Computed values

* Sn2Ag2Mg2Sr (space group R-3m), (10-10) surface plane, 5.4 Å thick layer: r²SCAN+D3(BJ) near-Fermi-level density of states (DOS, window half-width ≈ 0.2 eV) 0.327 states/eV per atom
* Zn2Co3Ge2 (space group R-3m), (0001) surface plane, 19.3 Å thick layer: rVV10 near-Fermi-level density of states (DOS, window half-width ≈ 0.2 eV) 0.620 states/eV per atom
* AlB3As4 (space group R3m), (11-20) surface plane, 5.2 Å thick layer: PBEsol near-Fermi-level density of states (DOS, window half-width ≈ 0.2 eV) 0.323 states/eV per atom
* PtTmP (space group P-6m2), (11-20) surface plane, 4.1 Å thick layer: PBEsol near-Fermi-level density of states (DOS, window half-width ≈ 0.2 eV) 3.075 states/eV per atom, spin polarisation of the electronic states near the Fermi level -85.10 %, largest atomic spin magnetic moment 1.371 Bohr magnetons
* NiIr2Ge4 (space group C2/m), (001) surface plane, 11.1 Å thick layer: HISS near-Fermi-level density of states (DOS, window half-width ≈ 0.2 eV) 0.332 states/eV per atom
* Au5Hf (space group C2/m), (100) surface plane, 17.6 Å thick layer: HSE12s (remark: doubtful) near-Fermi-level density of states (DOS, window half-width ≈ 0.2 eV) 0.340 states/eV per atom
* Mo2Ti (space group P-3m1), (11-20) surface plane, 8.8 Å thick layer: r²SCAN+rVV10+SOC near-Fermi-level density of states (DOS, window half-width ≈ 0.2 eV) 1.059 states/eV per atom
* TaPt5 (space group C2/m), (100) surface, 12.6 Å film: PBEsol near-Fermi-level density of states (DOS, window half-width ≈ 0.2 eV) 0.870 states/eV per atom
* Hf4C2AsSe (space group P-6m2), (11-20) surface plane, 6.8 Å thick layer: v2-sregTM near-Fermi-level density of states (DOS, window half-width ≈ 0.2 eV) 0.448 states/eV per atom
* MoPd2 (space group R-3m), (0001) surface, 20.2 Å film: MS-B86bl near-Fermi-level density of states (DOS, window half-width ≈ 0.2 eV) 1.057 states/eV per atom
* IrGe4 (space group Ccce), (001) surface plane, 11.4 Å thick layer: PBEsol near-Fermi-level density of states (DOS, window half-width ≈ 0.2 eV) 0.463 states/eV per atom
* CuNi2Mo (space group P4/mmm), (110) surface plane, 5.5 Å thick layer: LDA (remark: doubtful) near-Fermi-level density of states (DOS, window half-width ≈ 0.2 eV) 0.720 states/eV per atom
* PoSe3 (space group Im-3m): r²SCAN+SOC near-Fermi-level density of states (DOS, window half-width ≈ 0.2 eV) 0.516 states/eV per atom, ⟨vF⟩ 11.47 10⁵ m/s
* Pt2Sc2Mg (space group P4/mbm), (100) surface plane, 11.2 Å thick layer: r2SCAN (remark: doubtful) near-Fermi-level density of states (DOS, window half-width ≈ 0.2 eV) 0.756 states/eV per atom
* SnRh5 (space group C2/m), (010) surface plane, 3.9 Å thick layer: MVS near-Fermi-level density of states (DOS, window half-width ≈ 0.2 eV) 1.937 states/eV per atom
* CuPtLa2Mg4 (space group Amm2): r2SCAN near-Fermi-level density of states (DOS, window half-width ≈ 0.2 eV) 0.510 states/eV per atom
* CoUP2 (space group P4/nmm), (100) surface plane, 3.6 Å thick layer: LDA near-Fermi-level density of states (DOS, window half-width ≈ 0.2 eV) 1.919 states/eV per atom, spin polarisation of the electronic states near the Fermi level 67.76 %, largest atomic spin magnetic moment 1.473 Bohr magnetons
* CaMg5Cu2 (space group Immm), (010) surface, 8.2 Å film: HSE06 (remark: doubtful) near-Fermi-level density of states (DOS, window half-width ≈ 0.2 eV) 0.478 states/eV per atom
* MgZr2Rh (space group P4mm), (110) surface, 4.6 Å film: v2-sregTM (remark: doubtful) near-Fermi-level density of states (DOS, window half-width ≈ 0.2 eV) 0.909 states/eV per atom
* RhNb (space group Pmma), (110) surface plane, 6.5 Å thick layer: HSEsol near-Fermi-level density of states (DOS, window half-width ≈ 0.2 eV) 0.664 states/eV per atom
* Mo10Ta (space group C2/m), (100) surface plane, 16.8 Å thick layer: r²SCAN+SOC near-Fermi-level density of states (DOS, window half-width ≈ 0.2 eV) 0.663 states/eV per atom
* Al2Ru3W (space group P4/mmm): r²SCAN+SOC near-Fermi-level density of states (DOS, window half-width ≈ 0.2 eV) 0.500 states/eV per atom
* Al3Ni5 (space group Pbam), (100) surface plane, 12.4 Å thick layer: r2SCAN near-Fermi-level density of states (DOS, window half-width ≈ 0.2 eV) 0.509 states/eV per atom
* GaMnV (space group I4mm), (110) surface plane, 12.6 Å thick layer: HSE06 near-Fermi-level density of states (DOS, window half-width ≈ 0.2 eV) 0.426 states/eV per atom